| Formula | Space group | Case | Functional | Remark | Result |
|---|---|---|---|---|---|
| OH-terminated amorphous InGaZnO₄ (6.9 OH nm⁻²) | - | surface Ga atom (bonded to 3 O, and to Cl of the adsorbate; 1.1 Å below the adsorbate-free surface's top heavy atom) beside reacted MoO2Cl2 (split into ClMoO2 (on O) and Cl (on Ga)), coverage 0.86 × 10¹⁴ cm⁻² | r2SCAN on r2SCAN+rVV10 geometries | one small patch, and a learned potential made the glass; the surface is metastable, as it has a lower form; other products may be lower | initial-state Bader charge of Ga (no core hole) 1.83 e; Bader charge on core-ionised Ga, counting the hole's positive charge 2.20 e |
| OH-terminated amorphous SiO₂ (4.1 OH nm⁻²) | - | Ga atom (bonded to 3 O of the surface) of the adsorbed product of the step O-H* + (O)2GaEt* → (O)3Ga* + C2H6 (earlier: GaEt3 binds at O-H and loses Et as C2H6, then the grafted group loses Et as C2H6 to another O-H), coverage 0.69 × 10¹⁴ cm⁻² | r2SCAN on r2SCAN+rVV10 geometries | one small patch, and a learned potential made the glass; the surface is metastable, as it has a lower form; the product may have lower forms | initial-state Bader charge of Ga (no core hole) 1.90 e; Bader charge on core-ionised Ga, counting the hole's positive charge 2.29 e; gain in QTAIM electron population of the adsorbate due to the core hole (exaggerates the charge transfer) 0.61 |
| wurtzite GaN | P63mc | interstitial H, charge +1, atom: Ga with 4 N at 1.88 to 2.43 Å and 1 H at 1.91 Å, 1.9 Å from the defect | DFT (r2SCAN) | - | ground-state partial charge on gallium from Bader analysis 1.55 e; change in Ga Bader charge relative to the perfect crystal -0.06 e |
| cubic GaAs | - | carbon–vacancy complex (C_As–V_As), defect charge of +2 | DFT (r2SCAN) | - | Bader charge on a single Ga atom at 1.6 Å from the defect centre 0.80 e; Ga Bader charge averaged over 2 atoms located 2.9 Å from the center of the defect 0.83 e; Bader charge on a single As atom at 3.4 Å from the defect centre -0.66 e; Ga Bader charge averaged over 2 atoms located 3.6 Å from the center of the defect 0.61 e; Bader charge on a single Ga atom at 4.0 Å from the defect centre 0.80 e; As Bader charge averaged over 2 atoms located 4.4 Å from the center of the defect -0.66 e |
| one Ga atom on free-standing pristine monolayer 1H-WS2 | - | where it lands | r2SCAN+rVV10 | - | net Bader charge of Ga 0.68 e; r_min(Ga–S) 2.66 angstrom; r_min(Ga–W) 3.44 angstrom |
| C | Fd3̄m | gallium on a carbon site at a coherent twin boundary (CTB) on (111), q = 0, including its carrier, as in heavily doped material | DFT (r2SCAN) | - | Bader charge of Ga at the site nearest the fault plane 1.33 e; nearest-neighbour distance of Ga at the site closest to the fault plane 1.779 angstrom; gallium Bader net charge away from the fault (bulk-like site) 1.34 e; nearest-neighbor distance of Ga far from the fault 1.778 angstrom; relaxation volume at a bulk-like site far from the fault plane 10.8 Å3 |
| surface-hydroxylated (0001) α-Al₂O₃ (areal density of bridging OH = 15.3 nm⁻²) | - | Ga atom (bonded to 3 Cl, and to O of the surface) of intact adsorbed GaCl3, coverage 0.73 × 10¹⁴ cm⁻² | r2SCAN on r2SCAN+rVV10 geometries | - | initial-state Bader charge of Ga (no core hole) 1.68 e; Bader charge on core-ionised Ga, counting the hole's positive charge 1.99 e; gain in QTAIM electron population of the adsorbate due to the core hole (exaggerates the charge transfer) 0.19 |
| beta-Ga2O3 | C2/m | C on O's site next to interstitial H, charge -1, on the O site with 3 Ga at 1.84 to 1.94 Å | DFT (r2SCAN) | - | Bader charge on a single Ga atom at 2.1 Å from the defect centre 1.66 e; Ga Bader charge averaged over 2 atoms located 2.2 Å from the center of the defect 1.80 e; O Bader charge averaged over 2 atoms located 2.6 Å from the center of the defect -1.30 e; O Bader charge averaged over 2 atoms located 2.7 Å from the center of the defect -1.31 e; Ga Bader charge averaged over 2 atoms located 2.8 Å from the center of the defect 1.90 e; Bader charge on a single O atom at 3.0 Å from the defect centre -1.31 e |